DFT results

r2SCAN run on In4P (space group P-3m1) finished: average volume per atom = 25.3 Å3/atom
MACE-MPA-0 (machine-learned potential) run on CoAu₂AgIn (space group P3m1) finished: heat of formation = 0.12 eV atom⁻¹
GW (G0W0@r²SCAN) run on Mg3Nb6O11 (space group P-3m1) finished: calculated minimum vertical band gap = 1.698 eV
HSE06 run on Sc₂Ni₆B (space group Fm3̄m), +0.8% strain applied along the [110] axis finished: calculated energy band gap = 0.00 eV
WC run on KNiGaF₆ (space group P312), uud state finished: largest local spin magnetic moment μ_spin = 1.634 Bohr magnetons, total energy relative to the ferromagnetically initialised calculation = -0.564 meV per Ni atom
PBEsol run on 2H-YCuO2 (space group P63/mmc), -2.4% biaxial strain in the (10-10) plane finished: calculated energy band gap = 2.41 eV; vs measured: unstrained YCuO2 (phase not stated): optical gap = 3.5 eV
PBEsol run on ScGe₃ (space group Cmcm) finished: average volume per atom = 18.0 Å3/atom
LDA run on Ni3In (space group P63/mmc), at 4 GPa finished: D(E) averaged from about 0.2 eV below to about 0.2 eV above E_F = 1.266 states/eV per atom, spin polarization near the Fermi level = -20.92 %, largest local spin magnetic moment μ_spin = 0.115 Bohr magnetons
MN12-SX run on LiSeAsS (space group Cm) finished: E_onset (α = 10 μm⁻¹) = 1.047 eV, reflectance at 589 nm = 36.59 %, index of refraction at 589 nm = 2.773, optical extinction coefficient at a wavelength of 589 nm = 1.805, index of refraction at 193 nm = 2.021, optical extinction coefficient at a wavelength of 193 nm = 1.388
r2SCAN run on MoCo₃SiGe₃ (space group P1) finished: longest Mo bond length in the first coordination shell = 2.911 angstrom
r2SCAN run on HfZrPt₂Pd₄ (space group P4/mmm), +0.8% (110) biaxial strain finished: energy relative to the unstrained structure = 1.855 meV atom⁻¹, mean in-plane stress (negative in compression) = 2.263 GPa
r2SCAN run on Ba₂LaTaO₆ (space group P2₁/c) finished: directional harmonic mean hole mass ⟨1/m_h*⟩⁻¹ = 1.708 m0